First-principles data

compound; symmetry; case; method; remark; result
reaction RuO(EtCp)* → Ru(EtCp)* + O* on Ru(10-11); -; -; r2SCAN+rVV10//rev-vdW-DF2; the same calculation in rev-vdW-DF2 missed its lab check; activation energy from the adsorbed reactant 0.20 eV
cubic Cu; Fm-3m; substitutional Ru (Cu site) at the 1/2⟨110⟩ dislocation of 60° character, b = 1/2⟨110⟩, line direction ⟨110⟩, slip plane (111), defect spacing of 7.6 Å along the line; r2SCAN on PBEsol geometries; this method missed its lab check; segregation energy to the dislocation, sign chosen so that positive means attraction 0.07 eV
O interstitial in 1:3:6 (In:Ga:Zn) amorphous In-Ga-Zn oxide; -; site where the 0 charge state forms a peroxide anion, one O coordinated to three Zn at 1.92, 1.95 and 2.24 Å, the other to two Zn at 1.98 and 2.10 Å; HISS; "a learned potential made the glass; not checked against measurements, and a related check on crystals missed; a single hole may be bound too weakly; one site in one model; includes a lasting rearrangement of the glass"; effective U parameter (correlation energy) -1.18 eV
a Si dangling bond (backed by three O) with added Cl near the interface of SiO2 on the polar faces of 4H-SiC; -; 4.6 Å into the amorphous SiO2 from interface 1, the Si face, (0001), of 4H-SiC against SiO2; DFT (r2SCAN); "one site in one model; the site was built around H, so may be tight; a lower structure may be missing; not checked against measurements"; "defect passivation energy (products minus reactants) for a molecular Cl2 reservoir, with E_F midway between the VBM and CBM of 4H-SiC -3.29 eV; passivation reaction energy (negative if exothermic) from HCl, releasing 1/2 H2 (Fermi level at mid-gap of 4H-SiC) -2.32 eV"
a Si dangling bond (backed by two O and one Si) near the interface of SiO2 on Si(001) (model 2); -; 0.9 Å into the amorphous SiO2 from interface 1, total charge +1, reaction: Si-H + H in a bond of the channel → bare Si + H2; HSE06 + transition-state theory with a kT/h prefactor; "one path at one site in one model; the bonds that change differ from those named; this method missed its lab check"; "log10(k_f/s⁻¹) with zero-point energy correction at 125 °C -3.3; log10(k_f/s⁻¹) with zero-point energy correction at 400 °C 3.5"
(0001) surface of β-Si3N4 with 6.0 OH and 6.0 NH groups per square nanometre; -; reaction O-H* + Ru(acac)2(CO)2 → O-Ru(acac)(CO)2* + Hacac (Ru(acac)2(CO)2 = bis(acetylacetonato)dicarbonylruthenium), lateral cell area: 1.50 nm²; r2SCAN+rVV10; the slab has a lower form; final-state (FS) bond length of the new Ru–O bond 2.00 Å
bare Si(001) slab with the (2×1) reconstruction; -; band of the umbrella of SiH3 bonded to Ge (one mode per cell) at the reacting site after the step SiH4(g) → SiH3* + H* (at neighbouring atoms of two dimers in one row (bare Ge and bare Ge)), lateral cell size 2.4 nm²; DFT (PBEsol); the product may have lower forms; vibrational frequency in the harmonic approximation 798 1/cm
O2 adsorbed on Si-terminated Mo5Si3(110); -; -; rev-vdW-DF2; "this method missed its lab check; some starts fell apart, so it may be short-lived"; "adsorption energy ΔE_ads (exothermic negative) -2.79 eV; formation energy w.r.t. H2O(g) + H2(g) 2.06 eV"
orthorhombic TiAl2; Cmmm; stoichiometric composition, lattice parameter a smaller than b; RPBE + transition-state theory with r2SCAN vibrations; "the same calculation in r2SCAN missed its lab check on diffusion in compounds; a lower path may exist"; "E_a of Ti net-transport diffusivity (not tracer) at 300 °C, ∥ c 3.79 eV; base-10 logarithm of the net-transport diffusion coefficient of titanium along [001], as distinct from its tracer value, in cm²/s at 100 °C -51.4; base-10 logarithm of the net-transport diffusion coefficient of titanium along [001], as distinct from its tracer value, in cm²/s at 300 °C -33.5; base-10 logarithm of the net-transport diffusion coefficient of titanium along [001], as distinct from its tracer value, in cm²/s at 400 °C -28.6"
Ni substituting for Co at the Σ11 (113)[1-10] symmetric tilt grain boundary in fluorite CoSi2; -; 1.07 solute atoms per nm²; DFT (PBEsol); "not checked against measurements; the solute's site lies off the boundary plane"; lowest segregation energy relative to the same kind of site in bulk CoSi2 (negative if bound) 0.10 eV
P42/nmc-phase ZrO2 with 6.25% Al and 3.12% Ce cation substitution, compensated by vacancies on 1.56% of the O sites; -; cell and ions relaxed to zero stress, single Zr29Al2CeO63 SQS cell; r2SCAN+rVV10; "not checked against measurements; the tetragonal cell is distorted, and is tetragonal only on average"; "bulk modulus (Voigt–Reuss–Hill average) 189 GPa; shear modulus (Voigt–Reuss–Hill average) 46 GPa"
isolated neutral Al–Ag diatomic system; -; lowest state found, E(AB) − E(A) − E(B); scalar-relativistic r2SCAN; not checked against measurements; "interatomic potential energy U(r) at r = 1.1 Å 62.63 eV; interatomic potential energy U(r) at r = 1.2 Å 39.21 eV; interatomic potential energy U(r) at r = 1.3 Å 24.73 eV; interatomic potential energy U(r) at r = 1.4 Å 15.60 eV; interatomic potential energy U(r) at r = 1.5 Å 9.573 eV; interatomic potential energy U(r) at r = 1.6 Å 5.559 eV"
wurtzite Zn0.67Mg0.33O with 8.33% Ca on the cation sublattice; -; no applied stress, one SQS realization with cell contents Zn28Mg16Ca4O48, uniformly poled (one domain); r2SCAN+rVV10; this method missed its lab check; "piezoelectric strain constant d33 22.7 pm/V; piezoelectric strain constant d31 -9.8 pm/V; piezoelectric strain constant d15 -11.2 pm/V; thin-film piezoelectric coefficient d33,f along c, substrate-clamped 10.00 pm/V"
quartz (SiO2); P3221; Mg_Si center, charge -1, spin 1/2, about C1 symmetry, nucleus: Si with 4 O at 1.57 to 1.64 Å, 3.99 Å from the atom with the most spin; DD-PBE0 on HSE06 geometries; HSE06, which gave the structure, may spread the hole too far; atomic spin population (Voronoi partitioning) 0.000 electrons
the third intermediate in the aqueous cleavage of the Si-N bond of SiH(NH2)2-NHSiH3 (a cluster model of hydrogen-rich nitride or polysilazane) by H3PO4; -; "3 further explicit waters, etchant at 1 mol/L, associative path; at this point: adduct"; B3LYP-D4/C-PCM; -; silicon–nitrogen separation along the bond to the leaving group 1.832 Å
gaseous MnI(CO)3⁺; -; sextet, cation of: tricarbonyliodomanganese; ωB97X-D3(BJ); -; "Hirshfeld charge on Mn 0.37 e; Hirshfeld charge on I -0.11 e; Hirshfeld charge on each CO ligand 0.25 e; spin population (Hirshfeld) of the manganese atom 4.52; spin population (Hirshfeld) of the iodine atom 0.24; Hirshfeld spin population on each CO ligand 0.08"